Simulation summary

At the SOGGA level, the (110) surface plane of Cu3AuPd2 in P4/mmm (slab thickness = 6.4 Å) shows an electronic DOS in a window of about ±0.2 eV centered on the Fermi energy of 0.396 states/eV per atom.